First-principles data

- gaseous Ga(allyl)2⁻, singlet, anion of: bis(allyl)gallium: ωB97X-D3(BJ) shortest Ga-C distance (center to ligand) 2.163 Å, longest Ga-C distance (center to ligand) 3.475 Å, allyl-Ga-allyl angle 97 degrees
- gaseous Ga(allyl)2⁺, singlet, cation of: bis(allyl)gallium: ωB97X-D3(BJ) shortest Ga-C distance (center to ligand) 1.919 Å, longest Ga-C distance (center to ligand) 2.743 Å, allyl-Ga-allyl angle 120 degrees
- gaseous GaMe2(CF3), name: dimethyl(trifluoromethyl)gallium: ωB97X-D3(BJ) shortest Ga-C distance (center to ligand) 1.953 Å, longest Ga-C distance (center to ligand) 2.040 Å, smallest C-Ga-C angle 115 degrees, largest C-Ga-C angle 131 degrees
- gaseous GaMe2(dmp), name: (3-dimethylaminopropyl)dimethylgallium: ωB97X-D3(BJ) shortest Ga-C distance (center to ligand) 1.992 Å, longest Ga-C distance (center to ligand) 2.009 Å, Ga-N distance 2.175 Å, smallest C-Ga-C angle 117 degrees, largest C-Ga-C angle 121 degrees, smallest C-Ga-N angle 88 degrees
- gaseous GaMe2(nPr)⁻, doublet, anion of: dimethyl(propyl)gallium: ωB97X-D3(BJ) (remark: the ion is at best metastable) shortest Ga-C distance (center to ligand) 2.036 Å, longest Ga-C distance (center to ligand) 2.041 Å, smallest C-Ga-C angle 109 degrees, largest C-Ga-C angle 110 degrees